First-principles data

harmonic transition-state theory on optB88-vdW//rev-vdW-DF2 run on elementary step CHCH(O)CHC* + O* → CCHCH(C)O* + OH* on Ru(0001) (remark: the same calculation in rev-vdW-DF2 missed its lab check on barriers) finished: 200 °C forward rate constant per site at unit coverages, log10(k/s⁻¹) = -2.9, 300 °C forward rate constant per site at unit coverages, log10(k/s⁻¹) = 0.0, 400 °C forward rate constant per site at unit coverages, log10(k/s⁻¹) = 2.0, log10(k_rev/s⁻¹) at 300 °C, per site at unit coverages = 3.9
harmonic transition-state theory on RPBE//rev-vdW-DF2 run on loss of one H atom from adsorbed Mo(CH2CHCHCH2) to the Mo(110) surface, leaving Mo(CH2CHCCH2)* and H* finished: log10(kf/s⁻¹) at 200 °C = 5.5, log10(kf/s⁻¹) at 300 °C = 7.0, log10(kf/s⁻¹) at 400 °C = 8.0
harmonic transition-state theory on r²SCAN+rVV10//rev-vdW-DF2 run on reaction Rh(acac)(CO)2* + O* → Rh(CO)2* + CH3C(O)2CHC(CH3)O* on Rh(111) precovered with 5.1 O per nm², 1.57 nm² cell, acac: acetylacetonate (remark: the same calculation in rev-vdW-DF2 missed its lab check on clean surfaces' barriers; the barrier may be too low, as DFT didn't follow the whole path; DFT didn't follow the whole path; the slab's lower magnetic state isn't used; may be too fast, as any rise to the separated fragments isn't counted) finished: 200 °C forward rate constant per site at unit coverages, log10(k/s⁻¹) = -4.4, 300 °C forward rate constant per site at unit coverages, log10(k/s⁻¹) = -1.3, 400 °C forward rate constant per site at unit coverages, log10(k/s⁻¹) = 0.9